Simulation summary

ordered Mg₀.₅Zn₀.₅O in P3m1, biaxially strained by +1.5% in the (0001) plane | GGA-PBEsol | strain-induced change in total energy: 2.454 meV per atom | half-trace of the in-plane stress tensor (compression negative): 1.958 GPa
Pt₂SnSe₆, nanosheet, biaxial in-plane strain ε = +2% | PET-MAD-S 1.6 (machine-learned potential) | strain-induced change in total energy: 8.880 meV per atom | mean in-plane stress (σ_xx + σ_yy)/2 (negative in compression): 1.683 N/m
ordered Mg₀.₂₅Zn₀.₇₅O in P3m1, biaxially strained by +2.4% in the (112̄0) plane | optB88-vdW | strain-induced change in total energy: 7.853 meV per atom | half-trace of the in-plane stress tensor (compression negative): 4.412 GPa
ordered Ge₀.₂₅Si₀.₇₅O₂ in C2/m, biaxially strained by -1.6% in the (001) plane | SevenNet-0 (machine-learned potential) | strain-induced change in total energy: 6.761 meV per atom | half-trace of the in-plane stress tensor (compression negative): -7.984 GPa
ordered Sn₀.₅Ge₀.₅SSe, nanosheet, -2% uniaxial strain along the shortest lattice vector | GGA-PBEsol | strain-induced change in total energy: 3.337 meV per atom | uniaxial membrane stress (negative in compression): -1.506 N/m
ordered AlP₀.₅As₀.₅ in P3m1, under uniaxial strain of +0.5% in the [112̄0] direction | r²SCAN | strain-induced change in total energy: 0.211 meV per atom | uniaxial stress (tension positive): 0.625 GPa
cubic TiBaO₃, under uniaxial strain of -2.4% in the [111] direction | rigid-ion Morse (force field) | strain-induced change in total energy: 7.329 meV per atom | uniaxial stress (tension positive): -7.665 GPa
AlCuLa₄O₈ in C2/m, biaxially strained by +1.2% in the (010) plane | MACE-MPA-0 (machine-learned potential) | strain-induced change in total energy: 2.678 meV per atom | half-trace of the in-plane stress tensor (compression negative): 2.554 GPa
Na3As-type Li₃P, biaxially strained by -0.5% in the (112̄0) plane | GGA-PBE | strain-induced change in total energy: 0.261 meV per atom | half-trace of the in-plane stress tensor (compression negative): -0.528 GPa
CuAu-ordered In₀.₅Ga₀.₅Sb, biaxially strained by -2% in the (001) plane | GGA-PBEsol | strain-induced change in total energy: 5.823 meV per atom | half-trace of the in-plane stress tensor (compression negative): -1.483 GPa
ZrSn3C4 in P-43m, +1.5% uniaxial strain along [001], other dimensions held | RPBE (remark: doubtful: it includes the strain energy of another functional's geometry) | strain-induced change in total energy: -7.057 meV per atom
Ti4CN3 in C2/m, +2.4% biaxial strain in the (001) plane, other dimensions held | GFN1-xTB (tight binding) | strain-induced change in total energy: 19.05 meV per atom | half-trace of the in-plane stress tensor (compression negative): 11.85 GPa